DFT results

According to DD-PBE0 on HSE06 geometries, Nb_{Hf}-Si_{Hf} in m-hafnium oxide (charge -1, spin 1, about C1 symmetry, nucleus: Nb with 7 O at 2.10 to 2.31 Å, part of the defect and with the most spin) has a spin density integrated over the atom's Voronoi cell of 1.458 electrons.